Computed values

| Formula | Symmetry | Method | Energy of formation [eV/atom] |
|---|---|---|---|
| rhombohedral MoSi2N4 | R3m | r2SCAN+rVV10 | -1.14 |
| rhombohedral Sc4Zr3MoN8 | R-3m | r2SCAN | -1.90 |